Computed values

When a Si dangling bond (backed by three Si, a centre of the Pb family) (charge +1; 1.5 Å into the Si from the interface; nearest its centre are Si at 0.0 Å, Si at 2.3 Å and Si at 2.3 Å) in a stack of SiO2 on Si(111) (model 2) is calculated with PBEsol on HSE06 geometries (remark: atoms' shifts narrowly missed their lab check; one small model of the interface), the defect-induced Si 2p BE shift in the initial-state approximation (one atom, 0.0 Å from the defect center) is 1.37 eV, the mean defect-induced chemical shift of the silicon 2p binding energy (initial state, 2 atoms, lower-valued of 2 environments at 2.3 Å from the defect centre) is 0.58 eV, the initial-state Si 2p BE shift due to the defect for the atom with the higher of 2 distinct values 2.3 Å from its center is 0.63 eV, the defect-induced Si 2p XPS binding energy shift in the initial-state approximation, averaged over 2 atoms located 3.4 Å from the center of the defect is 0.46 eV, the defect-induced Si 2p BE shift in the initial-state approximation (one atom, 3.5 Å from the defect center) is 0.50 eV and the defect-induced Si 2p BE shift in the initial-state approximation (one atom, 3.8 Å from the defect center) is 0.38 eV.
We ran PBEsol on HSE06 geometries on a Si vacancy (charge +2; 1.4 Å into the 4H-SiC from the interface at the C face (000-1) of 4H-SiC; nearest its centre are C at 0.5 Å, C at 1.6 Å and C at 1.6 Å) in a stack of SiO2/4H-SiC (polar faces) (remark: atoms' shifts narrowly missed their lab check; one small model of the interface; atoms move off their sites) and found that its defect-induced ΔE_B(Si 2p) (initial state, one atom 3.0 Å from the defect center, highest of 3 distinct values there) is 1.20 eV, its defect-induced O 1s BE shift in the initial-state approximation (one atom, 3.0 Å from the defect center) is 1.27 eV, its mean defect-induced chemical shift of the silicon 2p binding energy (initial state, 2 atoms, lower-valued of 2 environments at 3.1 Å from the defect centre) is 1.04 eV, its initial-state Si 2p BE shift due to the defect for the atom with the higher of 2 distinct values 3.1 Å from its center is 1.09 eV, its defect-induced Si 2p BE shift in the initial-state approximation (one atom, 3.2 Å from the defect center) is 1.92 eV and its defect-induced Si 2p BE shift in the initial-state approximation (one atom, 3.3 Å from the defect center) is 1.92 eV.
When interstitial H (charge +1; 0.2 Å into the amorphous SiO2 from the SiO2/HfO2 interface nearest the channel's lower face; nearest its centre are H at 0.0 Å, O at 1.0 Å and O at 1.8 Å) in a stack of HfO2/SiO2 on a (110)-oriented silicon substrate is calculated with PBEsol on HSE06 geometries (remark: atoms' shifts narrowly missed their lab check; one small model of the interface), the defect-induced Si 2p BE shift in the initial-state approximation (one atom, 3.4 Å from the defect center) is 0.12 eV, the defect-induced O 1s BE shift in the initial-state approximation (one atom, 3.4 Å from the defect center) is -0.02 eV, the defect-induced O 1s BE shift in the initial-state approximation (one atom, 3.5 Å from the defect center) is 0.38 eV and the defect-induced O 1s BE shift in the initial-state approximation (one atom, 3.6 Å from the defect center) is 0.05 eV.
We ran PBEsol on HSE06 geometries on an N vacancy (charge -3; 6.2 Å into the amorphous Si3N4 from the interface; nearest its centre are Si at 1.4 Å, Si at 1.7 Å and Si at 1.8 Å) in a stack of Si3N4 capped with SiO2 (remark: atoms' shifts narrowly missed their lab check; one small model of the interface; not converged with the cell's size) and found that its defect-induced Si 2p BE shift in the initial-state approximation (one atom, 1.4 Å from the defect center) is -1.37 eV, its defect-induced Si 2p BE shift in the initial-state approximation (one atom, 1.7 Å from the defect center) is -1.87 eV, its defect-induced Si 2p BE shift in the initial-state approximation (one atom, 1.8 Å from the defect center) is -2.29 eV, its defect-induced N 1s BE shift in the initial-state approximation (one atom, 2.1 Å from the defect center) is -0.91 eV, its defect-induced N 1s BE shift in the initial-state approximation (one atom, 2.5 Å from the defect center) is -1.48 eV and its defect-induced N 1s BE shift in the initial-state approximation (one atom, 2.8 Å from the defect center) is -1.26 eV.
We ran PBEsol on HSE06 geometries on interstitial H (charge -1; 7.2 Å into the Si0.5Ge0.5 from the Si0.5Ge0.5/SiO2 interface at the channel's upper face; nearest its centre are H at 0.0 Å, Si at 1.6 Å and Si at 2.3 Å) in a stack of HfO2/SiO2 on strained Si0.5Ge0.5(001) with the in-plane lattice constant of Si (remark: atoms' shifts narrowly missed their lab check; one small model of the interface; the alloy is an ordered stand-in) and found that its defect-induced Si 2p BE shift in the initial-state approximation (one atom, 2.8 Å from the defect center) is -0.21 eV, its defect-induced Ge 2p BE shift in the initial-state approximation (one atom, 2.9 Å from the defect center) is -0.21 eV, its defect-induced Ge 2p BE shift in the initial-state approximation (one atom, 3.0 Å from the defect center) is -0.18 eV, its defect-induced Ge 2p BE shift in the initial-state approximation (one atom, 4.1 Å from the defect center) is -0.52 eV, its defect-induced Ge 2p BE shift in the initial-state approximation (one atom, 4.4 Å from the defect center) is -0.18 eV and its defect-induced Si 2p BE shift in the initial-state approximation (one atom, 4.4 Å from the defect center) is -0.25 eV.